dicobalt hexacarbonyl tert-butylacetylene adsorbed on Si(111), with one H on each top Si atom, molecular adsorbate, areal density 0.87 nm⁻² by r2SCAN+rVV10 -> shortest adsorbate-surface H(ads)···Si(surf) contact (non-bonded) 2.99 Å